Computed values

LiCuO₂ (Fd3̄m)
functional: r2SCAN+U
volume per atom: 8.5 A^3/atom

Cu₂MnTiO₆ (P1̄)
functional: r2SCAN+U
volume per atom: 10.1 A^3/atom

CaFeN (P4₂/mmc)
functional: GGA-PBEsol
volume per atom: 14.8 A^3/atom

Rh₂Pt₃Zn₃ (Pmmm)
functional: r²SCAN
volume per atom: 14.2 A^3/atom